Simulation summary

A neutral Sr self-interstitial in SrFeCr₂O₈ [P3̄m1, no. 164] (36-atom cell) was studied in r2SCAN (remark: doubtful), where its D(E) averaged from about 0.4 eV below to about 0.4 eV above E_F equals 0.284 states/eV per atom, its spin polarisation of the electronic states near the Fermi level equals -99.61 %, its total magnetic moment per cell equals 10 μ_B and its maximum site-projected spin moment equals 3.736 μ_B.

Within SCAN, Sn replacing Si in A15 trichromium silicide (1 in 8) is found to have a D(E) averaged from about 0.4 eV below to about 0.4 eV above E_F of 0.672 states/eV per atom.

Within HSE06, Co₂Pd₅AuNi₆ [C2, no. 5] (remark: doubtful: the cells may be in different spin or electronic states, so their differences needn't come from the stated change) is found to have a D(E) averaged from about 0.4 eV below to about 0.4 eV above E_F of 0.266 states/eV per atom and a spin polarisation of the electronic states near the Fermi level of -18.15 %.

Within PBEsol, MnFe₃Ni₈ [C2, no. 5] is found to have a D(E) averaged from about 0.4 eV below to about 0.4 eV above E_F of 0.953 states/eV per atom, a spin polarisation of the electronic states near the Fermi level of -38.08 % and a maximum site-projected spin moment of 3.130 μ_B.